DFT results

At the PBEsol level, Ga6PAs5 (P3m1) shows a formation energy per atom of -0.3 eV/atom.